According to r²SCAN, from the Fermi surface, Sc2NSe (space group P63/mmc) has an average unscreened plasma frequency of 3.51 eV.